Calculated properties

r2SCAN with HSE06 band edges run on HfO2 in Pca21, Gd on Hf's site, in the growth that favours it most, with chemical potentials relative to the elements of -7.98 eV for Gd and -9.15 eV for Hf (remark: the guest's 4f shell is frozen; not checked against measurements) finished: formation energy at the VBM for charge state +1 = 1.73 eV, formation energy at the VBM for charge state -1 = 2.81 eV, energy of defect formation with the Fermi level at the gap centre = -0.23 eV